Calculated properties

| Compound | Space group | Case | Method | Result |
|---|---|---|---|---|
| orthorhombic GaCoY | Pnma | - | DFT (r2SCAN) | ΔH_f -0.46 eV/atom |
| tetragonal BaLi₂O₂ | I4/mcm | (112) surface | DFT (r2SCAN) | γ_surf 0.66 J m⁻² |